the aqueous cleavage of the Ge-O bond of Ge(OGeH3)(OH)2-OGeH3 (a cluster model of GeO2) by water, 3 further explicit waters, in pure water, associative path by ωB97M-V/SMD//B3LYP-D4 (remark: this method missed its lab check) -> gas-phase electronic contribution to the activation free energy at 25 °C -20.6 kJ/mol, implicit solvation term in ΔG‡ (25 °C) 20.2 kJ/mol, zero-point energy contribution to the Gibbs free energy of activation at 25 °C 12.1 kJ/mol, thermal enthalpy contribution to ΔG‡ at 25 °C -5.9 kJ/mol, −TΔ‡S (25 °C) 60.3 kJ/mol
oxidative reaction of H2O2 with the Si–H bond of Si(GeH3)(SiH3)2–H (a molecular model of SiGe) in aqueous medium, 3 further explicit waters, etchant at 1 mol/L, one-step oxidation by ωB97M-V/SMD//B3LYP-D4 (remark: this method missed its lab check; B3LYP-D4 and ωB97M-V disagree, so the saddle may be misplaced; probably too high, as this functional overestimates saddles with a long O-O bond) -> gas-phase electronic contribution to the activation free energy at 25 °C 105.8 kJ/mol, implicit solvation term in ΔG‡ (25 °C) 33.6 kJ/mol, zero-point energy contribution to the Gibbs free energy of activation at 25 °C -8.2 kJ/mol, thermal enthalpy contribution to ΔG‡ at 25 °C 1.7 kJ/mol, −TΔ‡S (25 °C) 48.1 kJ/mol
aqueous-phase Si–C scission by OH⁻ in the Si(OH)3-CH2SiH3 cluster model of SiC or SiCO, 4 further explicit waters, etchant at 1 mol/L, associative path by ωB97M-V/SMD//B3LYP-D4 (remark: this method missed its lab check; B3LYP-D4 and ωB97M-V disagree, so the saddle may be misplaced) -> gas-phase electronic contribution to the activation free energy at 25 °C 67.7 kJ/mol, implicit solvation term in ΔG‡ (25 °C) 33.1 kJ/mol, zero-point energy contribution to the Gibbs free energy of activation at 25 °C -1.9 kJ/mol, thermal enthalpy contribution to ΔG‡ at 25 °C -2.8 kJ/mol, −TΔ‡S (25 °C) 8.4 kJ/mol
cleavage of the Ge–O bond by HBr in water for the Ge(OH)3-OGe(OH)3 cluster model of GeO2, 3 further explicit waters, etchant at 1 mol/L, its parts already together, associative path by ωB97M-V/SMD//B3LYP-D4 (remark: this method missed its lab check) -> gas-phase electronic contribution to the activation free energy at 25 °C -130.7 kJ/mol, implicit solvation term in ΔG‡ (25 °C) 94.2 kJ/mol, zero-point energy contribution to the Gibbs free energy of activation at 25 °C 12.2 kJ/mol, thermal enthalpy contribution to ΔG‡ at 25 °C -1.3 kJ/mol, −TΔ‡S (25 °C) 61.2 kJ/mol
the aqueous cleavage of the Ta-N bond of TaO(OH)2-NHTaO(OH)2 (a cluster model of the oxidised surface of a nitride of Ta) by HF with H3O⁺, 3 further explicit waters, etchant at 1 mol/L, its parts already together, a path on which the metal first binds the new group by ωB97M-V/SMD//B3LYP-D4 (remark: this method missed its lab check; the metal has fewer neighbors than in many solids, so may react far more easily than its film; the metal may hold too few waters; ωB97M-V's barriers on metals are below measured ones; forms with a further bridge, which can be much lower, were left out) -> gas-phase electronic contribution to the activation free energy at 25 °C 67.3 kJ/mol, implicit solvation term in ΔG‡ (25 °C) -7.8 kJ/mol, zero-point energy contribution to the Gibbs free energy of activation at 25 °C -4.6 kJ/mol, thermal enthalpy contribution to ΔG‡ at 25 °C -0.8 kJ/mol, −TΔ‡S (25 °C) 0.4 kJ/mol
the aqueous cleavage of the Sn-O bond of Sn(OH)2F-OSn(OH)3 (a cluster model of SnO2) by HF with H3O⁺, 3 further explicit waters, etchant at 1 mol/L, its parts already together, a path on which the metal first binds the new group by ωB97M-V/SMD//B3LYP-D4 (remark: this method missed its lab check; the metal has fewer neighbors than in many solids, so may react far more easily than its film; the metal may hold too few waters; ωB97M-V's barriers on metals are below measured ones; forms with a further bridge, which can be much lower, were left out) -> gas-phase electronic contribution to the activation free energy at 25 °C 87.0 kJ/mol, implicit solvation term in ΔG‡ (25 °C) -17.0 kJ/mol, zero-point energy contribution to the Gibbs free energy of activation at 25 °C -4.2 kJ/mol, thermal enthalpy contribution to ΔG‡ at 25 °C -0.4 kJ/mol, −TΔ‡S (25 °C) 0.3 kJ/mol
wet-etch step in which aqueous H3O⁺ cleaves the Si-Si bond of the Si cluster model Si(OH)3-SiH3 by acid hydrolysis, 3 further explicit waters, etchant at 1 mol/L, associative path by ωB97M-V/SMD//B3LYP-D4 (remark: this method missed its lab check; probably too high, as the hydronium must stay beside the bond) -> gas-phase electronic contribution to the activation free energy at 25 °C 231.8 kJ/mol, implicit solvation term in ΔG‡ (25 °C) -154.3 kJ/mol, zero-point energy contribution to the Gibbs free energy of activation at 25 °C 7.5 kJ/mol, thermal enthalpy contribution to ΔG‡ at 25 °C -4.7 kJ/mol, −TΔ‡S (25 °C) 59.1 kJ/mol
Si–Ge oxidation by H2O2(aq) in SiGe modeled as the Si(GeH3)2(OH)-GeH3 cluster, 3 further explicit waters, etchant at 1 mol/L, multistep oxidation by ωB97M-V/SMD//B3LYP-D4 (remark: this method missed its lab check; ωB97M-V's barriers for Ge and SiGe are far above those from measured etch rates) -> gas-phase electronic contribution to the activation free energy at 25 °C -13.0 kJ/mol, implicit solvation term in ΔG‡ (25 °C) 51.7 kJ/mol, zero-point energy contribution to the Gibbs free energy of activation at 25 °C -1.7 kJ/mol, thermal enthalpy contribution to ΔG‡ at 25 °C 0.7 kJ/mol, −TΔ‡S (25 °C) 53.5 kJ/mol
Ge–Si oxidation by H2O2(aq) in SiGe modeled as the Ge(GeH3)(SiH3)(OH)-SiH3 cluster, 3 further explicit waters, etchant at 1 mol/L, multistep oxidation by ωB97M-V/SMD//B3LYP-D4 (remark: this method missed its lab check; ωB97M-V's barriers for Ge and SiGe are far above those from measured etch rates) -> gas-phase electronic contribution to the activation free energy at 25 °C -29.6 kJ/mol, implicit solvation term in ΔG‡ (25 °C) 54.7 kJ/mol, zero-point energy contribution to the Gibbs free energy of activation at 25 °C 1.0 kJ/mol, thermal enthalpy contribution to ΔG‡ at 25 °C -4.5 kJ/mol, −TΔ‡S (25 °C) 63.4 kJ/mol
aqueous Ge-Si scission with HF2⁻ as the etching species (GeH(GeH3)2-SiH3 cluster for SiGe), 3 further explicit waters, etchant at 1 mol/L, direct path with no adduct by ωB97M-V/SMD//B3LYP-D4 (remark: this method missed its lab check; ωB97M-V's barriers for Ge and SiGe are far above those from measured etch rates) -> gas-phase electronic contribution to the activation free energy at 25 °C 88.9 kJ/mol, implicit solvation term in ΔG‡ (25 °C) 47.2 kJ/mol, zero-point energy contribution to the Gibbs free energy of activation at 25 °C -9.7 kJ/mol, thermal enthalpy contribution to ΔG‡ at 25 °C 2.1 kJ/mol, −TΔ‡S (25 °C) 49.5 kJ/mol
aqueous cleavage of the Sn-O bond of Sn(OH)3-OZn(OH)(H2O)2 (a cluster model of an oxide of In, Ga, Zn or Sn, such as IGZO or ITO) by H2O2 (keeping its O-O bond), 3 further explicit waters, etchant at 1 mol/L, a path on which the metal first binds the new group by ωB97M-V/SMD//B3LYP-D4 (remark: this method missed its lab check; another path, with a much lower barrier, may be taken instead; the metal has fewer neighbors than in many solids, so may react far more easily than its film; the metal may hold too few waters; ωB97M-V's barriers on metals are below measured ones; forms with a further bridge, which can be much lower, were left out) -> gas-phase electronic contribution to the activation free energy at 25 °C 22.2 kJ/mol, implicit solvation term in ΔG‡ (25 °C) 47.9 kJ/mol, zero-point energy contribution to the Gibbs free energy of activation at 25 °C -9.6 kJ/mol, thermal enthalpy contribution to ΔG‡ at 25 °C -2.3 kJ/mol, −TΔ‡S (25 °C) 3.5 kJ/mol
aqueous Si-O scission with HF2⁻ as the etching species (Si(OSiH3)2(OH)-OSiH3 cluster for SiO2), 3 further explicit waters, etchant at 1 mol/L, associative path by ωB97M-V/SMD//B3LYP-D4 (remark: this method missed its lab check) -> gas-phase electronic contribution to the activation free energy at 25 °C -105.0 kJ/mol, implicit solvation term in ΔG‡ (25 °C) 76.0 kJ/mol, zero-point energy contribution to the Gibbs free energy of activation at 25 °C 12.4 kJ/mol, thermal enthalpy contribution to ΔG‡ at 25 °C -4.2 kJ/mol, −TΔ‡S (25 °C) 65.4 kJ/mol